Calculated properties

| formula | space group | system | functional | remark | result |
|---|---|---|---|---|---|
| surface-chlorinated monoclinic HfO₂(-111), Cl coverage 2.3 terminal + 6.9 bridging per nm² | - | one impact of a neutral 50 eV Ar atom, normal incidence aimed 0.48 Å from Cl and 1.72 Å from Hf, these being 1.1 Å above and 0.6 Å below the top respectively, slab at 0 K, at F_max on the projectile | r2SCAN | not checked against measurements; one trajectory, not a mean | PE vs. resting slab + distant projectile 22.08 eV |
| the reaction SiH2I2* → SiHI2* + H* on Co/Si-terminated CoSi(100) precovered with 1.9 (EtCp) per nm² | - | 1.56 nm² cell | RPBE//rev-vdW-DF2 | not checked against measurements; it may split as it lands | energy of reaction with all species adsorbed separately 0.05 eV |
| Si(100)-(2×1):H with one H per dimer atom | - | etch step (*Si)2(*SiH)SiH + F2(g) → (*Si)(*SiH)SiHF + *SiF (F2 breaking the Si-Si back bond; doped with P; P in place of a subsurface Si, two bonds from the site), periodic slab with a lateral area of 1.18 nm² | HSE06-D3(BJ)//r²SCAN+rVV10 | not checked against measurements; a state is metallic, and so sensitive to the k-mesh; for very heavy doping, and the dopant's effect is uncertain by about 0.1 eV; its electronic state is in doubt | energy of reaction (infinitely separated reactants to product) -6.60 eV |
| the reaction 8 Ti(CH3)Cl3(g) + SiCl4(g) + 4 H2(g) → TiSi(s) + 7 TiCl4(g) + 8 CH4(g) | - | - | optB88-vdW//rev-vdW-DF2 | this method missed its lab check, putting depositions too far uphill | E_elec(products) − E_elec(reactants) -8.39 eV; free energy of reaction, ΔG_r, at 200 °C and a partial pressure of 1 bar for each gas -7.91 eV; free energy of reaction, ΔG_r, at 300 °C and a partial pressure of 1 bar for each gas -7.97 eV; free energy of reaction, ΔG_r, at 400 °C and a partial pressure of 1 bar for each gas -7.99 eV |
| a 4-atom Cu cluster on bare GaAs(110) | - | lowest form found, unreacted with the surface | HSE06+D3(BJ)//r²SCAN+rVV10 | the same calculation in r2SCAN+rVV10 missed its lab check; an atom lies within the surface; the intact adatom is only metastable; rests on an intact structure that is metastable against reacting with the surface | E_b/n relative to isolated adatoms (positive = attractive) 0.72 eV |
| pristine AlN(10-10) | - | adsorbed product of the step ZnEt2 → ZnEt* + Et*, areal coverage of 1.08 per square nanometer | r²SCAN on r²SCAN+rVV10 geometries | the product may have lower forms | adsorbate-induced VL shift vs. the surface before adsorption -0.43 eV |
| amorphous In-Zn oxide (In:Zn = 1:5) | - | In atom (with a share of the trapped electrons; neighbours O at 2.19, 2.22, 2.23 and 2.23 Å; nearest metal Zn at 3.05 Å; 2.12 Å from the defect) at an O vacancy (charge 0; the missing O was bonded to 1 In and 3 Zn; nearest metals In at 2.1 Å, Zn at 2.2 Å, Zn at 2.5 Å, Zn at 2.7 Å and Zn at 3.1 Å) | r²SCAN ΔSCF | not checked against measurements; a learned potential made the glass; it may ionize in a larger cell | E_B(In 3d) − ⟨E_B(In 3d, defect-free film)⟩ -0.97 eV |
| hydroxylated (101) face of α-cristobalite SiO₂ with 4.9 OH nm⁻² present as single silanols | - | band of the bend of OH bonded to Hf and Si (one mode per cell) at the reacting site before the step O-HfI3* + H2O → O-HfI2(OH)* + HI (earlier: HfI4 binds at O-H and loses I as HI), lateral cell size 1.6 nm² | rev-vdW-DF2 | such values missed their lab check in r2SCAN+rVV10 | harmonic vibrational frequency 1136 cm-1 |
| reaction Ru(Me-amd)2(CO)2* → Ru(Me-amd)(CO)2* + Me-amd* on Ru(10-15) precovered with 17.7 Si per nm² | - | 1.69 nm² cell, Me-amd: N,N'-dimethylacetamidinate | rev-vdW-DF2 | this method puts whole depositions too far uphill; the surface itself rearranges; the layer rearranges into a lower form than its reference; the layer is metastable | energy of reaction with all species adsorbed separately -2.70 eV |
| isolated Zn adatom at the B-type step (triangular microfacet) on Cu(111) | - | - | transition-state theory on PBEsol with r²SCAN+rVV10's prefactor | the same calculation in r2SCAN+rVV10 missed its lab check on barriers | k_edge per path for hopping along the step foot (T = 25 °C) 1.7e+07 s⁻¹; k_edge per path for hopping along the step foot (T = 100 °C) 1.8e+08 s⁻¹; k_edge per path for hopping along the step foot (T = 250 °C) 2.7e+09 s⁻¹; k_edge per path for hopping along the step foot (T = 400 °C) 1.2e+10 s⁻¹ |
| Ru(acac)3 adsorbed on Al-terminated RuAl(100) precovered with 2.5 CH3 per nm² | - | 1.61 nm² cell, acac: acetylacetonate | rev-vdW-DF2 | - | shortest C–Al bond length between adsorbate and surface 2.15 Å; shortest O–Al bond length between adsorbate and surface 1.84 Å; r_max(C–C), adsorbate-internal bonds 1.53 Å; longest Ru-O bond length in the adsorbate 2.35 Å; longest C-O bond length in the adsorbate 1.46 Å |
| acid dissociation [Bi(C₄H₄O₆)(H₂O)₅]⁺ ⇌ [Bi(C₄H₃O₆)(H₂O)₃] + 2 H₂O + H⁺ in water | - | ligand, in any protonation state: L-tartrate | r²SCAN-D4/SMD//B3LYP-D4 with 12 explicit outer waters | the same calculation in ωB97M-V/SMD missed its lab check; the method's mean absolute error on like measurements is 2.6 log units | −log K_a at 25 °C 0.4 |
| one additional Ar atom incorporated in an amorphous WSi₂ matrix | - | mean over sampled cells, zero-point vibrations neglected | r2SCAN | not checked against measurements; a cell of the glass isn't fully settled; the settled glass's own saddles weren't calculated, which makes the barrier unsure; the chain of hops may not join up in DFT; for H in metallic glasses such barriers are mostly above the measured ones; a learned potential made the glass | permeation activation energy per atom relative to Ar gas 9.09 eV |
| gas-phase protolysis Co(EtCp)2 + HCOOH → Co(EtCp)(HCOO) + EtCpH | - | EtCpH: 1-ethylcyclopentadiene | PBE0-D3(BJ)//ωB97X-D3(BJ) | the same calculation in ωB97M-V missed its lab check on activation energies; part of the path wasn't followed, so the barrier may be higher | activation enthalpy at 298 K relative to the separated reactants on the doublet surface 67.5 kJ mol⁻¹ |
| one niobium atom incorporated on the silicon sublattice of ScSi at 2.1 Å below the scandium-terminated (010) face | - | c shortest, b longest axis, Nb relaxes away from the substitutional position | r²SCAN+rVV10 on rescaled rev-vdW-DF2 geometries | the same calculation in rev-vdW-DF2 missed its lab check on pure metals; a host atom moved far off its site | Nb_Si defect formation energy with chemical potentials from solid Nb and solid Si 3.12 eV; impurity segregation energy, E(this site) − E(same site type 5.4 Å deep) -0.77 eV |
| monoclinic gallium sesquioxide | - | O interstitial, μ_tot(q = 0) = 0 μB, μ_tot(q = -1) = 1 μB, q = 0 in a metastable atomic configuration | DD-r²SCAN | a lower electronic state was found; one charge is never the lowest (negative U); one vibration describes it poorly; from an extrapolated curve; such barriers missed their lab check, and real ones can be far lower | nonradiative electron capture barrier in the Marcus approximation, charge state 0 before capture 0.42 eV |
| 4H-carborundum | P6₃mc, No. 186 | Ag substitutional on Si, 4H polytype, charge -2, spin 1/2, on the hexagonal site of Si, about C1 symmetry, nucleus: C with 3 Si at 1.81 to 1.83 Å and 1 Ag at 2.14 Å, 3.44 Å from the atom with the most spin | HSE06 | - | A(¹³C) principal value (smallest in magnitude) 7.64 MHz; ¹³C hyperfine principal value A_2 (intermediate in magnitude) 8.01 MHz; largest-magnitude principal value of the ¹³C hyperfine tensor 75.9 MHz; core-polarization correction to the ¹³C Fermi-contact hyperfine coupling -26.3 MHz |
| LaCl₃ (10-10) | - | reaction La* + 3 Cl* + 2 H2(g) → La vacancy + LaH2Cl(g) + 2 HCl(g) at a top La atom (originally bonded to 8 Cl), lateral cell area of 1.96 nm² | r²SCAN+rVV10 | this method missed its lab check on which materials etch | overall ΔE per removed atom 9.93 eV |
| α-Al2O3 | R-3c | C on Al's site next to Hf on Al's site, charge +1, spin 1/2, about C3 symmetry, nucleus: Al with 6 O at 1.82 to 2.14 Å, 3.19 Å from the atom with the most spin, mean of 3 alike | r²SCAN on HSE06 geometries | this charge is never the stable one; the isotropic part lacks core polarization | isotropic ²⁷Al HFCC 13.1 MHz; ²⁷Al anisotropic hyperfine constant b (A∥ = a + 2b) 1.38 MHz |
| bilayer of BiTeBr (Br-Bi-Te from the bottom) on BiTeBr (Te-Bi-Br from the bottom) sliding from AbC AcB to AbC BaC stacking | - | bottom-up stacking notation, uppercase anions | rev-vdW-DF2 | not checked against measurements | a (fixed at the monolayer value) 4.279 Å; change in the vacuum-to-vacuum electric potential difference, top minus bottom 18.1 mV; switchable P_2D (half the absolute change in vertical dipole per area) 0.080 pC/m; second-order 2D elastic constant C11 of a single sheet 29.4 N/m; second-order 2D elastic constant C12 of a single sheet 7.7 N/m |
| the gas-phase protolysis PtF6 + H2O2 → Pt(OOH)F5 + HF | - | - | ωB97M-V//ωB97X-D3(BJ) | this method missed its lab check on transition metals' reaction enthalpies; a species has a lower, rearranged form; strong spin-orbit coupling is left out | ΔH_rxn at 298 K -193.4 kJ mol⁻¹; Gibbs free energy change for the reaction at 100 °C and 1 bar -195.1 kJ mol⁻¹; Gibbs free energy change for the reaction at 200 °C and 1 bar -195.4 kJ mol⁻¹; Gibbs free energy change for the reaction at 300 °C and 1 bar -195.9 kJ mol⁻¹; Gibbs free energy change for the reaction at 400 °C and 1 bar -196.4 kJ mol⁻¹ |
| vanadium(III) nitride | P-6m2, No. 187 | bound F–vacancy pair, with the vacancy on the V site,, F coordination: 2 V + 4 N | r2SCAN | - | smallest ħω of the three localized F modes in a rigid host lattice 55 meV; second-lowest of the three local vibrational mode energies of F (host atoms fixed) 60 meV; highest of the three localised-mode energies of fluorine (frozen host) 86 meV |
| Pt(CH₂CHCH₂)₂* scission to Pt(CH₂CHCH₂)(CH₂CHCH)* + H* on Si-terminated PtSi (011) (axis convention b < a < c) precovered by 15.8 Si nm⁻² | - | simulation cell of 1.58 nm² in the surface plane | optB88-vdW//rev-vdW-DF2 | the same calculation in rev-vdW-DF2 missed its lab check on clean surfaces' barriers; the surface itself rearranges; the layer rearranges into a higher form than its reference, and a lower one may exist; the search may have missed a lower arrangement of the layer; it binds differently on the clean surface | transition-state energy relative to that on the clean surface, both referenced to the gas phase 1.10 eV |
| Mg-doped t-Hf₀.₅Zr₀.₅O₂ (P42/nmc) with 3.12% cation substitution, 1.56% charge-compensating and 1.56% uncompensated O vacancies per O site | - | zero stress, one Zr₁₆Hf₁₅MgO₆₂ special quasirandom structure (SQS) | HSE06 on r²SCAN+rVV10 geometries | not checked against measurements | offset of the highest occupied level from that of the polar Pca2_1 phase, aligned at the anions 0.30 eV; E_CBM − E_CBM(polar Pca21 phase), aligned at the anions 0.15 eV |